First-principles data

When ordered HgS<sub>0.5</sub>Se<sub>0.5</sub> (No. 160) (R3m order with 38% unlike pairs) is calculated with DFT-PBEsol, the energy relative to the R3m ordering with 25% unlike pairs is 0.050 meV atom⁻¹.
When Mg<sub>2</sub>Hg<sub>2</sub>ZnTe<sub>5</sub> (No. 160) (R3m order with 0% unlike pairs) is calculated with PET-OMAD-S (machine-learned potential), the energy relative to the R3m ordering with 25% unlike pairs is -0.565 meV atom⁻¹.